At the r2SCAN meta-GGA level, HoPdGa (Pnma) shows an atomic volume of 19 A^3/atom.
At the r2SCAN meta-GGA level, FeGa$_{2}$Al$_{6}$ (P$\bar{6}$2m) shows an atomic volume of 15 A^3/atom.
According to r2SCAN meta-GGA, YPdZn (P$\bar{6}$2m) has an atomic volume of 20 A^3/atom.
At the r2SCAN meta-GGA level, AcNiZn$_{2}$ (Cmcm) shows an atomic volume of 20 A^3/atom.